Computed values

We ran r²SCAN on the point defect Ga_In (site 1 of 2) in Sc₄NiIn₃ (space group P4/mmm, No. 123) (1 in 12) and found that its lattice constant a is 3.198 Å, its lattice constant c is 15.98 Å, its mean distance from the doped site to its 12 nearest neighbours is 3.114 Å and its change in volume per atom is -1.050 %.